Computed values

spinel Co₂TiO₄ (No. 227) by DFT-r2SCAN → net moment 0.86 μB per atom
monoclinic Ag₅CuSn₂ (No. 6), under uniaxial strain of +3% in the [100] direction, other dimensions fixed by DFT-PBE → density of states within about 0.2 eV of the Fermi level 0.309 states/eV per atom, energy relative to the unstrained cell 5.255 meV/atom, uniaxial stress, positive in tension 2.849 GPa
GeO2 (Cc), -1.5% biaxial strain in the (001) plane by DFT (LDA) (remark: doubtful) → hole mass (harmonic mean over directions) 4.155 m_e
PbSi9 (I-4m2) by TPSS (remark: doubtful: it includes the strain energy of another functional's geometry) → energy of formation 0.17 eV per atom
orthorhombic HfWO₅ (No. 38), in the TiWO₅ lattice by DFT-PBEsol → mean distance to the nearest neighbour 1.883 Å, mean distance from the Hf site to its 5 nearest neighbours 1.960 Å
BiSbSe₃, isolated sheet, +2% in-plane biaxial strain by DFT (LDA) → energy relative to the unstrained cell 6.585 meV/atom, mean in-plane stress, positive in tension 1.804 N/m
rhombohedral Ge₂GaSbTe₅ (No. 160) by rev-vdW-DF2 → volume 29.0 Å³ per atom
monoclinic Mo₃ReS₈ (No. 6), -0.8% isotropic strain within the (001) plane by GFN1-xTB (tight binding) (remark: doubtful: it relaxed to a cell whose proportions differ from the given one's by over 8%) → density of states within about 0.4 eV of the Fermi level 0.231 states/eV per atom, energy relative to the unstrained cell 1.351 meV/atom, mean in-plane stress, positive in tension -1.471 GPa
Ti6ZnSn (P-6m2), -1% biaxial strain in the (11-20) plane by DFT-PBEsol → energy relative to the unstrained cell 2.379 meV/atom, mean in-plane stress, positive in tension -2.021 GPa
Sb2Se2Te (R-3m), +3% biaxial strain in the (0001) plane by LDA (VWN) → calculated band gap 0.00 eV
orthorhombic MoTi₃V₂N₆ (No. 25) by MACE-MPA-0 (machine-learned potential) → volume 9.3 Å³ per atom
rhombohedral ZnTe (No. 160) by DFT (LDA) (remark: doubtful: it includes the strain energy of another functional's geometry) → energy relative to the wurtzite structure -4.29 meV/atom
orthorhombic HfZr₃O₈ (No. 38) by DFT-PBE → longest distance from Zr to its first shell of neighbours 2.077 Å
orthorhombic Bi₃AlO₆ (No. 44) by r2SCAN+D3(BJ)-ATM (remark: doubtful) → hole mass (harmonic mean over directions) 0.875 m_e
tetragonal Sr₂VSbO₆ (No. 123) by PET-OMat-S (machine-learned potential) → elastic constant C44 79.63 GPa
rhombohedral Co₂Cu₃ (No. 166), +3% isotropic strain within the (0001) plane by DFT-PBEsol → net moment 0.62 μB per atom
orthorhombic Pd₂InAs (No. 31) by PET-OMAD-S (machine-learned potential) → energy of formation -0.46 eV per atom
TiS (P63/mmc) by DFT (LDA) → density of states within about 0.2 eV of the Fermi level 0.574 states/eV per atom, mean Fermi velocity 2.858 10⁵ m/s
TaCoAl2 (Fmmm), +1.6% uniaxial strain along [010], other dimensions held by DFT-PBEsol → density of states within about 0.4 eV of the Fermi level 0.926 states/eV per atom, largest spin moment on one atom 1.074 μB, energy relative to the unstrained cell 3.163 meV/atom, uniaxial stress, positive in tension 4.347 GPa
orthorhombic HfTaSi (No. 62) by PET-OMat-S (machine-learned potential) → shear modulus (Hill average) 87.76 GPa, Young's modulus (Hill average) 224.4 GPa, Poisson's ratio (Hill average) 0.279, longitudinal speed of sound in a polycrystal 4.860 km/s, transverse speed of sound in a polycrystal 2.693 km/s, elastic Debye temperature 342.5 K
CuAu3 (Pm-3m) by PET-OMat-S (machine-learned potential) → energy of formation -0.03 eV per atom [experiment: CuAu3 (phase not stated): formation enthalpy = -16.1 kJ/mol (298 K)]
Sr2GaSbO6 (Fm-3m) by rSCAN → calculated smallest direct gap 1.755 eV
tetragonal TiWRh₂ (No. 123), +1.6% isotropic strain within the (001) plane by DFT-PBEsol → volume 14.7 Å³ per atom
rhombohedral Ba₂OTe (No. 166), +0.75% isotropic strain within the (112̄0) plane by HSE06@PBE → calculated smallest direct gap 2.273 eV [experiment: unstrained Ba2OTe (P4/nmm): optical gap = 3.0 eV (approximate value)]
NaCl-type SnSb, +2.4% isotropic strain within the (001) plane by r2SCAN+rVV10 → density of states within about 0.2 eV of the Fermi level 0.409 states/eV per atom, mean Fermi velocity 13.88 10⁵ m/s, energy relative to the unstrained cell 14.87 meV/atom, mean in-plane stress, positive in tension 3.276 GPa
rhombohedral TaSi₇C₈ (No. 160) by MACE-MPA-0 (machine-learned potential) → elastic constant C44 90.49 GPa, Poisson's ratio (Hill average) 0.257, longitudinal speed of sound in a polycrystal 9.054 km/s, transverse speed of sound in a polycrystal 5.177 km/s, elastic Debye temperature 769.4 K
Ba2SrTi3O9 (Cmm2), -2.4% biaxial strain in the (010) plane by rigid-ion Morse (force field) → volume 12.2 Å³ per atom
orthorhombic RbB₃C₅ (No. 38) by SevenNet-l3i5 (machine-learned potential) (remark: without LO-TO splitting) → top optical phonon 1351 cm⁻¹
trigonal Pd₉In₂Sn (No. 164) by WC (remark: doubtful) → density of states within about 0.4 eV of the Fermi level 0.572 states/eV per atom
rhombohedral RuTiSi₄ (No. 166), in the RuCoSi₄ lattice by DFT-PBEsol → density of states within about 0.2 eV of the Fermi level 0.502 states/eV per atom
hexagonal AlTiGeN (No. 187), under 3 GPa pressure by rev-vdW-DF2 (remark: doubtful) → density of states within about 0.2 eV of the Fermi level 0.311 states/eV per atom
tetragonal NaAlTe₂ (No. 140), +3% [100] uniaxial strain by PET-OMAD-S (machine-learned potential) → energy relative to the unstrained cell 0.527 meV/atom, uniaxial stress, positive in tension 0.191 GPa